Simulation summary

We ran DFT-r2SCAN on Lu<sub>6</sub>SeO<sub>12</sub> (space group R-3, no. 148) and found that its ab-plane effective electron mass is 0.86 m_e and its electron effective mass along c is 1.1 m_e.
We ran DFT-r2SCAN on intermetallic CaPd<sub>3</sub>Sn<sub>2</sub> (space group P6/mmm, no. 191) and found that its DOS at the Fermi level (SOC included) is 0.47 per eV per atom.
We ran DFT-r2SCAN on Ca3Pd4Ga4 (space group I-43m) and found that its interband ε<sub>2</sub> at 0.5 eV is 71, its interband ε<sub>2</sub> at 0.75 eV is 70, its interband ε<sub>2</sub> at 1 eV is 47, its interband ε<sub>2</sub> at 1.25 eV is 34, its interband ε<sub>2</sub> at 1.5 eV is 24 and its interband ε<sub>2</sub> at 2 eV is 7.3.
When KNa<sub>2</sub>PO<sub>2</sub>S<sub>2</sub> (space group C2, no. 5) is calculated with DFT-r2SCAN, the m<sub>e</sub>* is 0.42 m_e.
When SrY<sub>3</sub>(BO<sub>3</sub>)<sub>4</sub> (space group R32, no. 155) is calculated with DFT-r2SCAN, the magnetisation μ<sub>0M</sub> is 0.045 T and the DOS spin polarization at E<sub>F</sub> is -100 %.
We ran r2SCAN+U+rVV10 on KAgFeBr5 (space group C2/c) and found that its electron DOS effective mass is 10 m_e, its effective DOS N<sub>c</sub> (T = 300 K) is 8.1e+20 per cm³, its energy of the next same-spin conduction band above the lowest conduction band is 0.00 eV, its hole effective mass m<sub>h</sub>* is 2.6 m_e, its valence band DOS mass is 5.1 m_e and its effective DOS N<sub>v</sub> (T = 300 K) is 2.9e+20 per cm³.
When the yttrium zinc germanide Y<sub>2</sub>ZnGe<sub>2</sub> (space group C2/m, no. 12) is calculated with DFT-r2SCAN, the bulk resistivity times mean free path along the axis where the product is largest is 53.9 ×10⁻¹⁶ Ω m².
We ran r2SCAN+rVV10 on NaYPaS4 (space group Imma) and found that its m(Pa) is 0.92 μ_B.
When intermetallic Hf<sub>6</sub>PtSn (space group Pm-3, no. 200) is calculated with DFT-r2SCAN, the elastic stiffness constant C<sub>11</sub> is 247 GPa, the elastic stiffness constant C<sub>12</sub> is 69.7 GPa and the elastic stiffness constant C<sub>44</sub> is 39.9 GPa.
We ran r2SCAN+rVV10 on the sodium bismuth plutonium telluride Na<sub>3</sub>BiPu<sub>2</sub>Te<sub>6</sub> (space group C2/m, no. 12) and found that its first-neighbor distance r(Bi–Te) is 3.14 Å, its first-neighbor distance r(Pu–Te) is 3.15 Å and its first-neighbor distance r(Na–Te) is 3.21 Å.
We ran r2SCAN shifted to the HSE06 gap on TlGaGeF6 (space group C2) and found that its direct absorption edge (α = 1 μm⁻¹) is 5.75 eV, its theoretical energy difference ΔE (absorption onset minus band gap) is 0.12 eV, its direct absorption edge (α = 10 μm⁻¹) is 5.80 eV, its 589 nm absorption coefficient due to k-conserving transitions is 0.00 per μm and its limiting efficiency of a 0.5-micrometre-thick solar cell based on the direct absorption spectrum is 0.0 %.
We ran DFT-r2SCAN on the 193Ir Mössbauer spectrum of intermetallic Sr<sub>2</sub>MgIr<sub>4</sub>Sn<sub>3</sub> (space group P-4m2, no. 115) and found that its site-averaged isomer shift δ<sub>IS</sub> (rel. to Ir metal) is -0.03 mm/s.